PBEsol gives a neutral Sr vacancy defect (14-fold site) in Sr5Al6 (P-6m2, #187) (Al-rich environment, 33 atoms per supercell) an E_f of 1.26 eV.
PBEsol predicts that SrTa3O6 (R3m, #160) has an average DOS within approximately ±0.4 eV of the Fermi level of 0.413 states/eV per atom.